With PBEsol, we obtain for LiBaAlF6(11-20) surface (#149) (7.7 Å film) a surface energy of 0.60 J/m².
Calculations on the (10-10) surface of Rh7Ni2 (P-31m) (7.9 Å film) with r2SCAN yield a surface energy of 2.41 J/m².
With HSE03, we obtain for Nb2Co7(001) surface (#12) (5.8 Å film) (remark: doubtful: it includes the strain energy of another functional's geometry) a surface energy of 2.15 J/m².
Calculations on Nb3Pd2(101) surface (#139) (8.3 Å film) with HSE06 (remark: doubtful: it includes the strain energy of another functional's geometry) yield a surface energy of 2.38 J/m².
Calculations on Sc3Pd2Cu(110) surface (#123) (6.9 Å film) with HSE06 (remark: doubtful: it includes the strain energy of another functional's geometry) yield a surface energy of 1.33 J/m².
As measured, Ga (Cmce) has a mean surface energy of 0.77 J/m² (293 K). With HSE06, we obtain for gallium-III(001) surface (#139) (11.2 Å film) (remark: doubtful: it includes the strain energy of another functional's geometry) a surface energy of 0.46 J/m².
With PBEsol, we obtain for Cr4Ga(101) surface (#87) (7.9 Å film) a surface energy of 3.07 J/m².
With SevenNet-0 (machine-learned potential), we obtain for Zr3Te(110) surface (#123) (10.5 Å film) a surface energy of 0.93 J/m².
With WC, we obtain for the (10-10) surface of SrNiCu2 (R-3m) (5.9 Å film) a surface energy of 1.73 J/m².
With HSE06, we obtain for K3NbSe2Te2(110) surface (#42) (12.1 Å film) a surface energy of 0.17 J/m².
Calculations on LaPt2ZnSi(100) surface (#129) (8.4 Å film) with r2SCAN+SOC (remark: doubtful: it includes the strain energy of another functional's geometry) yield a surface energy of 1.17 J/m².
Calculations on Pd5Ag2(001) surface (#15) (7.1 Å film) with r2SCAN+SOC (remark: doubtful: it includes the strain energy of another functional's geometry) yield a surface energy of 1.64 J/m².